Calculated properties

Q: What does vdW-DF3-opt1 give for tetragonal HfTa4Nb5(101) (P4/mmm, #123) (film thickness 12.9 Å)?
A: The DOS near EF (about ±0.2 eV) is 1.268 states/eV per atom.

Q: What does PET-OMat-S (machine-learned potential) give for trigonal TaMoSi2C4 (P3m1, #156)?
A: The bulk elastic modulus is 200 GPa.

Task: estimate the optB88-vdW result for TaV2Ni (Ama2).
Answer: DOS near EF (about ±0.4 eV) 1.280 states/eV per atom

Task: estimate the DFT (LDA) result for Ta2WMoP4 (P-6m2).
Answer: DOS near EF (about ±0.4 eV) 0.426 states/eV per atom

Q: What does HISS+SOC give for a two-dimensional crystal of monoclinic Bi2OS2 (C2/m, #12) (2 monolayers)?
A: The me* is 0.76 m₀.

Q: What does DFT-PBEsol give for orthorhombic Ni6Co4CuAl (Imm2, #44)?
A: The average distance between Co and its 12 nearest neighbours is 2.463 angstrom.

Task: estimate the DFT-PBEsol result for trigonal HfTaNb (P3m1, #156).
Answer: DOS near EF (about ±0.4 eV) 1.293 states/eV per atom

Task: estimate the DFT-PBEsol result for monoclinic Sr3Cr2O8(100) (C2, #5) (film thickness 4.3 Å) (remark: doubtful: the gap is so narrow that the bands may be crossed or inverted).
Answer: calculated band gap 0.04 eV

Task: estimate the PET-OMat-S (machine-learned potential) result for neutral antisite Sn on the Se sublattice (next to 6 Pb) in monoclinic Pb2Cd2SnSe5 (C2/m, #12) (vs. pure elements, 30 atoms/cell).
Answer: E_f 2.61 eV

Q: What does LC-ωPBE give for monoclinic GdBiS3 (Cm, #8)?
A: The net magnetic moment μ is 1.40 μ_B/atom.

Task: estimate the PET-OMat-S (machine-learned potential) result for Au substituting for Cu (next to 7 La and 2 Ru) in orthorhombic La4RuCu3 (Pmm2, #25) (1 in every 12 substituted).
Answer: ΔE_sub -1.23 eV

Q: What does DFT (r2SCAN) give for the (11-20) surface of BaPdCuGa (R3m) (4.4 Å film)?
A: The surface energy σ is 0.82 J/m2.

Q: What does DFT-PBEsol give for monoclinic Ta3NbV(100) (C2/m, #12) (film thickness 13.2 Å)?
A: The work function φ is 3.82 eV.

Q: What does DFT-PBEsol give for the (10-10) surface of Ca4RhAu3 (R-3m) (4.3 Å film)?
A: The surface energy σ is 0.83 J/m2.

Task: estimate the PET-OMat-S (machine-learned potential) result for tetragonal Nb2Rh9Zn (P4/mmm, #123).
Answer: bulk elastic modulus 221 GPa

Q: What does optB88-vdW give for Ga substituting for Ge (site 7 of 9) in trigonal Sn2Ge9Si (P3m1, #156) (1 in every 36 substituted) (remark: doubtful: it includes the strain energy of another functional's geometry)?
A: The ΔE_sub is 0.11 eV.

Task: estimate the DFT-PBEsol result for monoclinic SrLaCuTe3(010) (P2_1/m, #11) (film thickness 4.4 Å).
Answer: ionization energy 4.93 eV

Task: estimate the hybrid DFT (HSE06) result for neutral antisite Hf on the Ir sublattice in hexagonal HfIr3B4 (P6_3/m, #176) (periodic cell with 32 atoms).
Answer: DOS near EF (about ±0.4 eV) 0.209 states/eV per atom

Q: What does OFR2 give for In substituting for Ge (9-fold site) in hexagonal BaPd6Ge4 (P-6m2, #187) (1 in every 12 substituted)?
A: The DOS near EF (about ±0.4 eV) is 0.418 states/eV per atom.

Task: estimate the DFT (r2SCAN) result for Se substituting for Te (next to 1 Ag, 1 In and 2 Mn) in triclinic AgMnInTe3 (P1, #1) (1 in every 18 substituted).
Answer: a-axis lattice constant 4.522 angstrom, unit cell dimension b 6.418 angstrom, unit-cell edge length c 7.826 angstrom, mean distance between the dopant and its 4 nearest neighbours 2.613 angstrom and lattice volume change on a per-atom basis -1.185 %

Task: estimate the MS0 result for cubic RuPdZnGa (F-43m, #216) (remark: doubtful: it includes the strain energy of another functional's geometry).
Answer: formation energy from the elements -0.43 eV atom⁻¹

Task: estimate the DFT-PBEsol result for tetragonal ordered LaP0.2Sb0.8 (I4/mmm, #139) (remark: without LO-TO splitting).
Answer: top zone-centre optical mode 234 cm⁻¹

Q: What does MACE-MPA-0 (machine-learned potential) give for the (010) surface of Ca2Ni (Pnma) (9.9 Å film)?
A: The surface energy σ is 0.64 J/m2.

Q: What does PET-OMat-S (machine-learned potential) give for orthorhombic Pd3Te2 (Ibam, #72)?
A: The atomic volume is 20.3 Å3/atom.